{"formula": "a Si dangling bond (backed by two O and one Si) with added O near the interface of SiO2 on Si(001) (model 2)", "case": "0.9 Å into the amorphous SiO2 from interface 1", "xc": "HISS", "remark": "one site in one model; the defect moves or rebonds away from this site; the site was built around H, so may be tight; a lower structure may be missing; the passivant also bonds to other atoms; not checked against measurements", "oxygen binding energy (positive when bound, relative to the free atom) for a charge-conserving reaction at q = +1 [eV]": 5.58, "E_b vs. free O atom (E_F = E_V of Si, positive if bound) [eV]": 5.58, "dissociation energy to release a free O atom with the Fermi level at midgap of Si (positive if bound) [eV]": 5.58, "binding energy relative to an isolated O atom with the Fermi level at the Si conduction band minimum (positive = bound) [eV]": 6.30}
{"formula": "an N vacancy with added O near the interface of Si3N4 on the polar faces of GaN", "case": "6.0 Å into the GaN from interface 2, the N face, (000-1), of GaN against Si3N4", "xc": "r2SCAN", "remark": "one site in one model; not checked against measurements", "oxygen binding energy (positive when bound, relative to the free atom) for a charge-conserving reaction at q = +1 [eV]": 8.17, "binding energy of O in the p-type limit (E_F at the GaN VBM, free-atom reference, positive if bound) [eV]": 8.17, "E_b vs. free O atom (E_F = E_v + E_g/2 in GaN, > 0 if bound) [eV]": 8.17, "binding energy relative to an isolated O atom with the Fermi level at the conduction band minimum of GaN (positive = bound) [eV]": 8.17}
{"formula": "nitrogen vacancy with an added oxygen atom near the interface of Al2SiO5 deposited on GaN(0001)", "case": "1.5 Å inside GaN from interface 1, Al2SiO5/GaN on the (0001) Ga face", "xc": "HISS", "remark": "one site in one model; not checked against measurements", "oxygen binding energy (positive when bound, relative to the free atom) for a charge-conserving reaction at q = 0 [eV]": 7.26, "oxygen binding energy (positive when bound, relative to the free atom) for a charge-conserving reaction at q = -1 [eV]": 6.53, "binding energy relative to an isolated O atom with the Fermi level at the conduction band minimum of GaN (positive = bound) [eV]": 6.66}
{"formula": "an N vacancy with added O near the interface of SiO2 on Si3N4", "case": "1.1 Å into the amorphous SiO2 from interface 1", "xc": "HISS", "remark": "one site in one model; the defect moves or rebonds away from this site; its rebonding leaves an atom further out short of a bond; not checked against measurements", "oxygen binding energy (positive when bound, relative to the free atom) for a charge-conserving reaction at q = +1 [eV]": 6.93, "oxygen binding energy (positive when bound, relative to the free atom) for a charge-conserving reaction at q = 0 [eV]": 6.47, "oxygen binding energy (positive when bound, relative to the free atom) for a charge-conserving reaction at q = -1 [eV]": 6.68, "dissociation energy for release of a free O atom, E_F = E_VBM of a-Si3N4 [eV]": 6.93, "oxygen binding energy (positive when bound, relative to the free atom) for a midgap Fermi level in amorphous Si3N4 [eV]": 6.77, "energy required to remove the O atom to a free atom, with the Fermi level at the CBM of amorphous Si3N4 [eV]": 6.68}